Simulation summary

Task: estimate the r2SCAN+rVV10 result for As6 I2 Mg1 O18 Sr3 [P3, trigonal].
Answer: formation energy -1.94 eV per atom

Q: What does r2SCAN+rVV10 give for Cs1 F5 Ti1 [Pnma, orthorhombic]?
A: The formation energy is -3.65 eV per atom.

Q: What does r2SCAN+rVV10 give for CdOI2 [P-1]?
A: The formation energy is -0.68 eV per atom.

Q: What does r2SCAN give for Al2 As5 Ba2 Fe2 Li4 P1 [Pmm2, orthorhombic]?
A: The formation energy is -0.86 eV per atom.

Q: What does r2SCAN give for MnBe4Al [P63mc]?
A: The formation energy is -0.18 eV per atom.

Task: estimate the r2SCAN result for Fe2 Ga1 La5 [I4/mcm, tetragonal].
Answer: formation energy -0.07 eV per atom

Q: What does r2SCAN give for F6 Ga1 Rh1 [P4̄2₁m, tetragonal]?
A: The formation energy is -2.32 eV per atom.

Q: What does r2SCAN+U give for Ni2CoMoO6 [P-1]?
A: The formation energy is -1.50 eV per atom.

Q: What does r2SCAN give for Al1 B3 Ga2 [P3̄m1, trigonal]?
A: The formation energy is 0.10 eV per atom.

Task: estimate the r2SCAN+D4 result for silicon tetrafluoride (SiF₄) [I4̄3m, cubic].
Answer: formation energy -3.40 eV per atom

Task: estimate the r2SCAN result for Cs1 F22 H6 N1 Si2 Sr1 [P1, triclinic].
Answer: formation energy -2.33 eV per atom

Q: What does r2SCAN give for Mn4Rh2IrGa [I-4m2]?
A: The formation energy is -0.38 eV per atom.

Task: estimate the r2SCAN+rVV10 result for Ta2Se5 [P21/m] (no spin).
Answer: formation energy -0.82 eV per atom

Q: What does r2SCAN give for MgFe7V4O16 [P2/m]?
A: The formation energy is -2.09 eV per atom.

Q: What does r2SCAN give for Al1 O3 Ru1 [P1̄, triclinic] (spin-paired calculation)?
A: The formation energy is -2.03 eV per atom.

Task: estimate the r2SCAN+U result for O2 Sr1 Ti1 [I4/mmm, tetragonal].
Answer: formation energy -2.75 eV per atom